Q: What does HSE06 ΔSCF on r2SCAN geometries give for Au on Si's site next to Sn on Si's site in diamond cubic Si (space group Fd-3m) (charge -1, atom: Si with 3 Si at 2.33 to 2.34 Å and 1 Au at 2.36 Å, 2.4 Å from the defect) (remark: such values missed their lab check; one k-point can split like atoms by about 0.3 eV; the frozen core may make Si's shifts 10 to 20% too large)?
A: The Si 2p core-level shift (CLS) referenced to the ideal bulk crystal is -0.98 eV.

Task: estimate the r2SCAN-D4//ωB97X-D3(BJ) result for the gas-phase ion-pair formation e⁻ + InMe3(C2H4) → InMe2(C2H4)⁺ + CH3⁻ + e⁻ (remark: not checked against measurements).
Answer: thermodynamic threshold energy at 0 K 8.06 eV

Q: What does r2SCAN meta-GGA give for H solute at the bcc Mo Σ17(530)[001] STGB (interstitially segregated, 3.46 solute atoms per square nanometre) (remark: the solute changed the boundary's structure)?
A: The shortest H–Mo interatomic distance is 1.96 Å, the Bader partial charge on the H solute is -0.48 e and the segregation-induced normal expansion of the grain boundary, relative to the undecorated boundary is 0.06 Å.

Q: What does HSE06 on r2SCAN geometries give for an O atom (bonded to 1 In and 2 Ga; 2.82 Å from the defect) at an O vacancy holding one H (charge +1; as H on metal; the missing O was bonded to 2 In, 1 Ga and 1 Zn; nearest metals Ga at 1.8 Å, Zn at 2.2 Å, In at 2.6 Å, In at 2.8 Å and Ga at 3.3 Å) in InGaZnO4 (amorphous, quench rate = 270 K/ps) (remark: such values missed their lab check; a learned potential made the glass; the sign means little, as η is near 1)?
A: The ¹⁷O QCC (C_Q) is -5.24 MHz.

Q: What does DFT (PBEsol) give for the band of the C-C stretch of CH bonded to two C and Hf (the higher in wavenumber of 2 such; 2 modes per cell) at the reacting site after the step O-H* + O-Hf(C5H5)(NMe2)2* → (O)2Hf(C5H5)(NMe2)* + HNMe2 (earlier: HfCp(NMe2)3 binds at O-H and loses NMe2 as HNMe2) on a-SiO2 terminated by OH at an areal density of 4.1 nm⁻² (1.5 nm² surface cell) (remark: not checked against measurements; one small patch, and a learned potential made the glass; the product may have lower forms)?
A: The infrared intensity per cell for polarization perpendicular to the surface is 0.0 km/mol.

Task: estimate the r2SCAN meta-GGA result for the (0001) 1SSF(3,1) in silicon carbide (space group P6_3mc, hexagonal) (4H structure, Zhdanov numbers read going to the Si-terminated face, +2% in-plane biaxial strain (tension positive), distance between periodic fault images 50 Å) (remark: not checked against measurements; a shift away from the gap comes only from the repetition).
Answer: computed band-gap shrinkage 0.250 eV, valence-band offset relative to the perfect crystal (positive when the edge is higher) -0.007 eV and conduction band minimum relative to that of the pristine bulk -0.256 eV

Q: What does r2SCAN-D4//ωB97X-D3(BJ) give for the gas-phase ion-pair formation e⁻ + Ru(C6H6)(chd) → Ru(C6H6)⁻ + chd⁺ + e⁻ (chd: 1,3-cyclohexadiene) (remark: not checked against measurements)?
A: The thermodynamic threshold energy at 0 K is 10.75 eV.

Task: estimate the RPBE result for LiRhAl2 (space group Fm-3m) (remark: not checked against measurements).
Answer: ρλ at constant λ 8.57 ×10⁻¹⁶ Ω m²

Task: estimate the RPBE//rev-vdW-DF2 result for cyclo-C(CH2CH3)CH2CH2CHCHCH_ads at the Ru(10-15) surface (remark: the same calculation in rev-vdW-DF2 missed its lab check).
Answer: adsorption energy (negative values indicate binding) -1.40 eV and formation energy with CH4(g) and H2(g) as reference states 7.30 eV

Task: estimate the rev-vdW-DF2 result for CCHCHC on N-precovered Rh(111) (4.0 N/nm²) (supercell area of 1.01 nm²).
Answer: adsorbate net charge from Bader charge analysis -0.45 e, ΔWF on adsorption -0.64 eV and highest harmonic wavenumber of the adsorbate 3078 cm^-1

Q: What does a collision-limit estimate on ωB97M(2)//PBE0-D3(BJ) give for the gas-phase reaction SnH2(py) → SnH2 + pyridine (py: pyridine) (remark: not checked against measurements)?
A: The upper bound on log10(k∞/s⁻¹) at 200 °C is 6.2, the upper bound on log10(k∞/s⁻¹) at 300 °C is 8.1 and the upper bound on log10(k∞/s⁻¹) at 400 °C is 9.3.

Q: What does harmonic transition-state theory on optB88-vdW//rev-vdW-DF2 give for the decomposition of chemisorbed or physisorbed CH3Cl to surface-bound CH3 and Cl on Al/Sc-terminated Al3Sc(111) (remark: the same calculation in rev-vdW-DF2 missed its lab check on barriers)?
A: The lg(k_fwd/s⁻¹) at 200 °C is 9.0, the lg(k_fwd/s⁻¹) at 300 °C is 9.8, the lg(k_fwd/s⁻¹) at 400 °C is 10.4, the log10 of the reverse rate constant in s⁻¹ at 300 °C, per site at unit coverages is -5.1 and the log10 of the reaction probability per gas-surface collision at 300 °C is -0.3.

Task: estimate the r2SCAN+rVV10 result for the reaction SiMe2(NMe2)2 → C6H17N2Si* + H* (by C-H scission; SiMe2(NMe2)2 = bis(dimethylamino)dimethylsilane) on bare Cu(111) (0.88 nm² cell).
Answer: C–H separation at the saddle point for the bond that breaks 1.96 Å, lower bound on the imaginary frequency of the transition state 81 cm^-1 and ZPE(TS) − ZPE(separated reactants) -0.17 eV

Q: What does PBEsol ΔSCF on r2SCAN geometries give for P on N's site next to interstitial F in wurtzite GaN (space group P63mc) (charge -1, atom: Ga with 3 N at 1.94 Å and 1 P at 2.15 Å, 2.2 Å from the defect) (remark: such values missed their lab check, which had only other elements)?
A: The Ga 2p core-level shift (CLS) referenced to the ideal bulk crystal is -0.54 eV.

Task: estimate the HSE06 on r2SCAN geometries result for an O atom (bonded to 2 In and 1 Zn; 3.14 Å from the defect) at an O vacancy (charge 0; the missing O was bonded to 2 In and 1 Zn; nearest metals Zn at 1.7 Å, In at 1.9 Å, In at 2.1 Å, In at 3.3 Å and Zn at 3.5 Å) in amorphous multicomponent oxide with In, Ga and Zn cations in a mole ratio of 2:1:3 (remark: such values missed their lab check; a learned potential made the glass; it may ionize in a larger cell).
Answer: ¹⁷O QCC (C_Q) 4.66 MHz

Q: What does HSE06 ΔSCF on r2SCAN+rVV10 geometries give for a C atom (in C3H7Cl2Si; bonded to 2 H and 2 C) of reacted Si(nPr)Cl3 (split into C3H7Cl2Si (on O) and Cl (on Hf)) on HfO2 (amorphous, 6.7 surface OH per nm²) (θ = 0.84 nm⁻²) (remark: not checked against measurements; one small patch, and a learned potential made the glass; other products may be lower)?
A: The core-level C 1s binding-energy shift (relative to C bonded to 2 H and 2 C in gaseous Si(nPr)Cl3) is -1.42 eV.

Task: estimate the r2SCAN meta-GGA result for a Ga atom (bonded to 5 O; 3.16 Å from the defect) at interstitial H (charge +1; as a hydroxyl; nearest metals Ga at 2.4 Å, Ga at 2.4 Å, In at 2.9 Å, In at 3.1 Å and Ga at 3.1 Å) in amorphous multicomponent oxide with In, Ga and Zn cations in a mole ratio of 2:2:1 (remark: not checked against measurements; a learned potential made the glass; without the cell's charged background, about 0.2 eV higher per unit of positive charge; with the core hole its sign may differ).
Answer: initial-state chemical shift of the Ga 1s binding energy from its mean in the defect-free film -0.03 eV and initial-state ΔBE(Ga 1s) vs. the same atom without the defect 0.15 eV

Task: estimate the scalar-relativistic CCSD(T) result for an isolated pair of neutral Be and Na atoms (lowest electronic state found, head-on collision, by centre-of-mass energy) (remark: not checked against measurements).
Answer: turning-point distance for a collision energy of 1 eV 2.043 Å, turning-point distance for a collision energy of 3 eV 1.670 Å, turning-point distance for a collision energy of 10 eV 1.155 Å, turning-point distance for a collision energy of 30 eV 0.831 Å, turning-point distance for a collision energy of 100 eV 0.584 Å and turning-point distance for a collision energy of 300 eV 0.3892 Å

Q: What does rev-vdW-DF2 give for Si(CH3)3(OC(CH3)(CHC(CH3)(O))) on Ir(111)?
A: The nearest surface Ir distance from adsorbate O is 2.12 Å, the nearest surface Ir distance from adsorbate C is 2.12 Å, the longest C-C bond length in the adsorbate is 1.54 Å, the max. C-O bond length (adsorbate) is 1.47 Å, the O–Si bond distance in the adsorbate is 1.73 Å and the max. Si-C bond length (adsorbate) is 1.88 Å.

Task: estimate the transition-state theory on RPBE//r2SCAN+rVV10 result for the etch step (*N)SiF3 + H2O(g) → *NH + SiF3(OH)(g) (H2O breaking the last Si-N back bond; once the site has reacted with 2 HF) on Si3N4 (amorphous, surface F: 4.3 nm⁻², surface NH: 4.3 nm⁻²) (Si site with initial Si-F bond lengths of 1.57, 1.57 and 1.58 Å and Si-N of 1.68 Å, cleavage of the 1.68 Å bond, 1.16 nm² surface cell) (remark: r2SCAN+rVV10 missed its lab check on barriers; a higher saddle may lie on the way; its edge-sharing tetrahedra may be unusually reactive; one patch of a glass that a learned potential made; one site of one small amorphous model; the reference surface relaxed to a lower form; the surface is metastable, as it has a lower form).
Answer: base-10 logarithm of the reaction rate in s⁻¹ per unoccupied site, starting from the gaseous reactant at 1 Torr and 25 °C -15.9, base-10 logarithm of the reaction rate in s⁻¹ per unoccupied site, starting from the gaseous reactant at 1 Torr and 250 °C -8.4, base-10 logarithm of the reaction rate in s⁻¹ per unoccupied site, starting from the gaseous reactant at 1 Torr and 600 °C -4.2 and log₁₀ of the surface reaction rate constant k (s⁻¹) from the adsorbed state at 25 °C -8.1

Task: estimate the HSE06 on r2SCAN geometries result for a Ga atom (neighbours O at 1.80, 1.83 and 1.84 Å; nearest metal Zn at 2.88 Å; 1.89 Å from the defect) at an O vacancy (charge +1; the missing O was bonded to 2 Ga and 1 Zn; nearest metals Ga at 1.6 Å, Ga at 1.9 Å, Zn at 2.2 Å, Zn at 3.0 Å and Zn at 3.4 Å) in amorphous oxide of Ga and Zn in the atomic ratio 1:5 (remark: not checked against measurements; a learned potential made the glass; the structure isn't a minimum in HSE06; this method's Ga and In couplings were 30 to 70% too small in two measured radicals; the isotropic part lacks core polarization; this form is never the stable one in HSE06).
Answer: Fermi contact term of the ⁶⁹Ga nucleus 258 MHz, ⁶⁹Ga hyperfine tensor principal component with the smallest absolute value 224 MHz, intermediate-magnitude principal value of the ⁶⁹Ga hyperfine tensor 229 MHz and principal ⁶⁹Ga hyperfine coupling constant of largest magnitude 322 MHz

Task: estimate the RPBE//r2SCAN+rVV10 result for In2O3(111) (bixbyite, initially clean) + 10.1 H(ads) per nm² (1.78 nm² supercell) (remark: a rebuilt layer, which a real surface needn't reach; electrons probably enter the slab's conduction band, so it's sensitive to the cell and method).
Answer: shift of the vacuum level from the unmodified surface, relative to the potential deep in the slab -1.13 eV

Q: What does r2SCAN meta-GGA give for an O vacancy (charge +1; the missing O was bonded to 2 In, 1 Ga and 1 Zn; nearest metals Ga at 2.1 Å, In at 2.2 Å, In at 2.5 Å, Zn at 2.5 Å and In at 3.5 Å) in amorphous multicomponent oxide with In, Ga and Zn cations in a mole ratio of 5:1:3 (remark: not checked against measurements; a learned potential made the glass; the structure isn't a minimum in HSE06; it may ionize in a larger cell; this form is never the stable one in HSE06)?
A: The RMS field spread σ_B of the whole In, Ga and H EPR hyperfine pattern about its center of gravity is 91.7 mT, the standard deviation of the full EPR spectrum due to In, Ga and H hyperfine splittings excluding the largest-contributing nucleus is 50.2 mT and the spin delocalization (participation ratio, fraction of the ~170-atom cell) is 0.113.

Q: What does RPBE//r2SCAN+rVV10 give for the reaction Zn* + F* + HNMe2(g) → Zn(NMe2)* + HF(g) at a top Zn atom (originally bonded to 5 F) on ZnF2(110) surface (1.65 nm² supercell) (remark: not checked against measurements)?
A: The reaction energy ΔE for taking up the ligand is 1.79 eV.

Task: estimate the LDA on r2SCAN geometries result for the extrinsic stacking fault on (0001) in InP (space group P63mc) (remark: not checked against measurements).
Answer: planar fault energy -37.7 mJ/m²

Task: estimate the rev-vdW-DF2 result for P in place of one Co atom in the top plane of the ferromagnetic Co(0001) surface (remark: this method missed its lab check on pure metals).
Answer: ΔE for host + PH3(g) → host with P replacing one Co + 3/2 H2(g) + Co(s, ferromagnetic) -1.91 eV and E_seg (vs. equivalent site 4.0 Å deep, negative when this site is preferred) -1.03 eV

Q: What does HISS give for a Cu_Hf center in ordered Hf0.5Zr0.5O2 (space group Pc, monoclinic) (M_tot = 1 μ_B at q = -2, M_tot = 0 μ_B at q = -3) (remark: the host also self-traps holes; such values missed their lab check)?
A: The vertical emission energy for radiative capture of a hole by the defect in charge state -3 is 3.38 eV and the vertical photoionization energy for hole emission from charge state -2 is 5.76 eV.

Task: estimate the transition-state theory on rev-vdW-DF2//r2SCAN+rVV10 (no better than guessing on published processes) result for the initial uptake of MoCl5 after the inhibitor acetylacetone (enol) (100 Pa; a full layer wherever it stays) on bare C54-TiSi2(001) vs. a-SiO2 (4.1 OH/nm²) (gas-phase precursor at a pressure of 10 Pa) (remark: this method missed its lab check on sticking probabilities; first steps on ideal surfaces, not a film's selectivity; one patch of a glass that a learned potential made; the limits are for a further step that takes 1 s or no time; the slab has a lower form; this approach missed its lab check on selectivity; uptake on SiO2 may be too low; uptake on TiSi2(001) may be too high).
Answer: lower limit of the base-10 logarithm of the rate of uptake on TiSi2(001) relative to that on SiO2 at 400 °C -1.0, lower limit of the base-10 logarithm of the rate of uptake on TiSi2(001) relative to that on SiO2 at 550 °C -3.2, upper bound of the log10 uptake-rate ratio of TiSi2(001) to SiO2 at 400 °C 2.5 and upper bound of the log10 uptake-rate ratio of TiSi2(001) to SiO2 at 550 °C 2.8

Q: What does r2SCAN-D4//ωB97X-D3(BJ) give for the gas-phase EI fragmentation CoCl2(PH3) + e⁻ → [CoCl(PH3)]⁺ + Cl + 2e⁻ (remark: not checked against measurements)?
A: The thermodynamic threshold energy at 0 K is 11.27 eV.

Task: estimate the PBE0-D3(BJ)//ωB97X-D3(BJ) result for gas-phase TaO(OH) fragmentation yielding TaO and OH (remark: not checked against measurements).
Answer: BDE at 0 K 5.05 eV

Task: estimate the RPBE on rescaled r2SCAN geometries result for a self-supporting film (orientation (001), thickness 1.17 nm) of molybdenum disilicide (space group I4/mmm, tetragonal) (9-atomic-layer slab, Si-terminated on both sides, unrelaxed spacing of 1.29 Å to the subsurface Mo layer) (remark: not checked against measurements).
Answer: energy ΔE above the bulk crystalline phase (T = 0 K) 0.314 eV/atom and (E − E_bulk)/A at 0 K (A the nominal surface area) 2.17 J/m^2

Task: estimate the ωB97M-V//r2SCAN+rVV10 result for the reaction [C4H10N]* + MoO2Cl2 → Cl* + [C4H10N]MoO2Cl* at a full inhibitor layer of butylamine (bound by BuNH2 + OH* → C4H10N* + H2O; 3.6 per nm²), less one molecule per cell, on a-Al2O3 with an OH site density of 7.2 sites/nm² (surface cell area 1.11 nm²) (remark: not checked against measurements; one patch of a glass that a learned potential made; other bonds change too; the slab has a lower form).
Answer: adsorbed-product state energy with respect to the isolated reactants -1.91 eV and ΔE_rxn (separated reactants → separated products) 0.36 eV